Calculated properties

According to PBEsol on HSE06 geometries, Feᵢ-Au_Si in Si (charge 0, spin 3/2, about Cs symmetry, nucleus: Fe with 9 Si at 2.40 to 2.91 Å and 1 Au at 2.56 Å, part of the defect and with the most spin) (remark: transition-metal guests' couplings missed their lab check; another electronic state than HSE06's; not a gapped ground state in this method; the orbital term is left out, and may be large) has a ⁵⁷Fe Fermi contact coupling of -0.12 MHz and an iron-57 axial hyperfine constant (A∥ − A_iso)/2 of 0.03 MHz.